Computed values

4H-SiC in P63mc, vanadium (V, which isn't a vacancy) on Si's site next to interstitial H, 4H polytype, charge +2, on the Si site with 4 C at 1.88 to 1.89 Å by r2SCAN -> Bader effective charge of an individual Si atom at a distance of 5.1 Å from the defect center 2.70 e
bare TiSi$_2$ (001) substrate (C54 phase), surface Si atom (bonded to 3 Ti, and to O of the adsorbate; 0.1 Å above the adsorbate-free surface's top heavy atom) beside reacted MoOCl4 (split into Cl2Mo (on Si and Ti), O (on Si and Ti) and 2 × Cl (on Ti)), 0.64 nm⁻² coverage by r2SCAN on r2SCAN+rVV10 geometries (remark: the thin slab distorts; the surface is metastable, as it has a lower form; other products may be lower) -> Si Bader charge (ground state) 0.43 e, net Bader charge of the core-ionized silicon atom, core-hole charge included -0.02 e
molybdenum carbide Mo$_2$C in Pbcn, no. 60, Si substituting for C by r2SCAN -> Si Bader charge -0.25 e, local magnetic moment on Si 0 μ_B, relaxation volume ΔV$_{rel}$ 11.8 Å^3, minimum Si-Mo distance 2.30 Å
pristine TiN (100) facet, Si atom (in C4H13N2Si; bonded to H and 2 N, and to Ti of the surface) of the adsorbed product of the step SiH(NMe2)3 → SiH(NMe2)2* + NMe2*, 0.86 nm⁻² coverage by r2SCAN on r2SCAN+rVV10 geometries (remark: the program warned about the relaxation's electronic state; the product may have lower forms) -> Si Bader charge (ground state) 1.73 e
amorphous HfO2 with 6.7 OH per nm², Si atom (in I3Si; bonded to 3 I, and to O of the surface) of reacted SiI4 (split into I3Si (on O) and I (on Hf)), coverage 0.84 per nm² by r2SCAN on r2SCAN+rVV10 geometries (remark: one small patch, and a learned potential made the glass; other products may be lower) -> Si Bader charge (ground state) 2.31 e, net Bader charge of the core-ionized silicon atom, core-hole charge included 1.19 e, adsorbate's uptake of Bader electrons in response to core ionisation (overstates the charge transfer) 0.30
α-quartz SiO2 in P3221, N on O's site next to Zr on Si's site, charge +1 by r2SCAN -> Bader effective charge of an individual Si atom at a distance of 4.1 Å from the defect center 3.22 e, Bader effective charge of an individual Si atom at a distance of 4.3 Å from the defect center 3.23 e, Bader effective charge of an individual O atom at a distance of 4.6 Å from the defect center -1.61 e, Bader effective charge of an individual O atom at a distance of 5.5 Å from the defect center -1.61 e
pristine β-Si$_3$N$_4$(0001), surface Si atom (bonded to 3 N, and to N of the adsorbate; 0.2 Å below the adsorbate-free surface's top heavy atom; Si-N 1.63 to 1.79 Å, Si-adsorbate N 1.85 Å) beside intact adsorbed Sn(NMe2)4, 0.67 nm⁻² coverage by r2SCAN on r2SCAN+rVV10 geometries (remark: the surface is metastable, as it has a lower form) -> Si Bader charge (ground state) 3.04 e, net Bader charge of the core-ionized silicon atom, core-hole charge included 2.94 e